Calculated properties

* TiCpCl3 adsorbed on Al-terminated γ-TiAl(110) precovered with 5.8 C2H5 per nm², 1.37 nm² cell: RPBE//rev-vdW-DF2 (remark: the same calculation in rev-vdW-DF2 missed its lab check on clean surfaces; the surface itself rearranges; may include the slab's own magnetism; may include a further rebuilding of the surface; it binds differently on the clean surface) adsorption energy relative to that on the clean surface (positive = destabilized) 0.52 eV
* bare Pt(111), C atom (bonded to 3 H and O) of intact adsorbed MeOH, coverage 0.94 per nm²: r2SCAN on r2SCAN+rVV10 geometries atoms-in-molecules (AIM) charge on C in the ground state 0.41 e, C Bader charge (core-hole state, incl. hole charge) -0.64 e, change in adsorbate Bader electron population from the ground state to the core-hole state (overestimates electron transfer) 0.34
* α-Al2O3 (No. 167), lithium replacing aluminum (LiAl), net spin 1 μB at charge -1 and 0 μB at charge -2: r2SCAN (remark: less sure for a partly filled level; from an extrapolated curve; such values missed their lab check) structural relaxation energy of the q = -1 state from the atomic positions of the q = -2 state 0.56 eV, Huang–Rhys factor for lattice relaxation after the charge-state change -2 → -1, evaluated in charge state -1 6.2
* amorphous InGaZnO4 with 6.9 OH per nm², band of the bend of OH bonded to Ga and In (the 5th highest in wavenumber of 5 such; one mode per cell) at the reacting site after the step O-SiH2(NEt2)* + H2O → O-SiH2(OH)* + HNEt2 (earlier: SiH2(NEt2)2 binds at O-H and loses NEt2 as HNEt2), 1.2 nm² cell: r2SCAN+rVV10 (remark: such values missed their lab check in r2SCAN+rVV10; one small patch, and a learned potential made the glass; the product may have lower forms) ω_harm 431 cm-1
* a-InZnO (In:Zn = 1:2), O atom (bonded to 4 In at 2.13 to 2.27 Å), defect-free, quenched sample 3: r2SCAN with semicore states (remark: such values missed their lab check; a learned potential made the glass) ¹⁷O quadrupolar coupling constant C_Q 1.79 MHz
* tetragonal P4mm KNbO3(001) ferroelectric capacitor with Au(001) electrodes under short-circuit boundary conditions, 16 cation planes thick, ending in NbO2 below and KO above, fcc Au strained to fit the film, abrupt single-domain model, polarized toward the top interface, at the interface that the polarization points toward: r2SCAN+rVV10 (remark: not checked against measurements) N_contacts/A for K(film)–Au(electrode) 31.7 per nm², closest K(film)···Au(electrode) contact 3.05 Å, average length of interfacial contacts between K atoms of the film and Au atoms of the electrode 3.77 Å
* gaseous Fe(OAc)3, name: tris(acetato)iron: G0W0@ωB97X-D3(BJ)//ωB97X-D3(BJ) (remark: not checked against measurements) BE of occupied level 7 (levels counted from the highest, degeneracies grouped) 12.9 eV, BE of occupied level 8 (levels counted from the highest, degeneracies grouped) 13.3 eV, BE of occupied level 9 (levels counted from the highest, degeneracies grouped) 13.9 eV, BE of occupied level 10 (levels counted from the highest, degeneracies grouped) 14.0 eV, BE of occupied level 11 (levels counted from the highest, degeneracies grouped) 14.2 eV, BE of occupied level 12 (levels counted from the highest, degeneracies grouped) 14.5 eV
* amorphous mixed oxide of indium, gallium and zinc in the atomic proportions 1:3:6, Zn atom (with a share of the trapped electrons; neighbours O at 1.94, 1.94 and 2.37 Å; nearest metal Ga at 2.36 Å; 1.82 Å from the defect) at an O vacancy with one H 4.0 Å away (charge -1; as H on metal; the missing O was bonded to 2 Ga and 2 Zn; the metals nearest to the vacant site are Ga at 1.3 Å, Zn at 1.8 Å, Zn at 2.0 Å, Zn at 3.1 Å and Ga at 3.6 Å): LAK on r2SCAN geometries (remark: such values missed their lab check; a learned potential made the glass; metals trap two of the electrons, and in HSE06 such forms are almost never as stable as charge +1; includes a lasting rearrangement of the glass) C_Q(⁶⁷Zn) 39.7 MHz, quadrupolar asymmetry 0.64